Calculated properties

We ran transition-state theory on RPBE with r2SCAN+rVV10's prefactor on a single Ti adatom at a close-packed step of Ag(100) (remark: the same calculation in r2SCAN+rVV10 missed its lab check on barriers; the adatom is metastable, as it's lower once it enters or rearranges the surface; the prefactor is assumed, and may be tenfold off; only a scale, as the barrier is under 3 kT) and found that its step-edge exchange rate per path for adatom descent at 400 °C is 2.6e+11 s⁻¹.
We ran transition-state theory on RPBE with PBEsol's prefactor on a single Al adatom at a type-A step edge (square microfacet) of Rh(111) (remark: the same calculation in r2SCAN+rVV10 missed its lab check on barriers; the prefactor is assumed, and may be tenfold off) and found that its step-edge exchange rate per path for adatom descent at 25 °C is 6.4e+06 s⁻¹, its step-edge exchange rate per path for adatom descent at 100 °C is 9.4e+07 s⁻¹, its step-edge exchange rate per path for adatom descent at 250 °C is 2e+09 s⁻¹ and its step-edge exchange rate per path for adatom descent at 400 °C is 1.1e+10 s⁻¹.
We ran transition-state theory on PBEsol on a single Zr adatom at a type-A step edge (square microfacet) of Pt(111) (remark: the same calculation in r2SCAN+rVV10 missed its lab check on barriers; the adatom is metastable, as it's lower once it enters or rearranges the surface; the prefactor is assumed, and may be tenfold off; only a scale, as the barrier is under 3 kT) and found that its step-edge exchange rate per path for adatom descent at 250 °C is 2.1e+11 s⁻¹ and its step-edge exchange rate per path for adatom descent at 400 °C is 3.7e+11 s⁻¹.
We ran transition-state theory on RPBE on a single Zn adatom at a close-packed step of Ni(100) (remark: the same calculation in r2SCAN+rVV10 missed its lab check on barriers; the prefactor is assumed, and may be tenfold off) and found that its step-edge exchange rate per path for adatom descent at 25 °C is 0.0025 s⁻¹, its step-edge exchange rate per path for adatom descent at 100 °C is 2.8 s⁻¹, its step-edge exchange rate per path for adatom descent at 250 °C is 8200 s⁻¹ and its step-edge exchange rate per path for adatom descent at 400 °C is 690000 s⁻¹.
We ran transition-state theory on PBEsol with r2SCAN+rVV10's prefactor on a single Al adatom at an A step (with a square microfacet), with Mg in every second site of its edge, of Al(111) (remark: the same calculation in r2SCAN+rVV10 missed its lab check on barriers; the adatom is metastable, as it's lower once it enters or rearranges the surface; the added element's arrangement is assumed; the prefactor is assumed, and may be tenfold off) and found that its step-edge exchange rate per path for adatom descent at 25 °C is 1.2e+11 s⁻¹.
We ran transition-state theory on PBEsol with r2SCAN+rVV10's prefactor on a single Fe adatom at a triangular-microfacet step edge (B step) on the (111) face of Au (remark: the same calculation in r2SCAN+rVV10 missed its lab check on barriers; the prefactor is assumed, and may be tenfold off; only a scale, as the barrier is under 3 kT) and found that its step-edge exchange rate per path for adatom descent at 25 °C is 1.6e+11 s⁻¹, its step-edge exchange rate per path for adatom descent at 100 °C is 2.9e+11 s⁻¹, its step-edge exchange rate per path for adatom descent at 250 °C is 5.5e+11 s⁻¹ and its step-edge exchange rate per path for adatom descent at 400 °C is 7.8e+11 s⁻¹.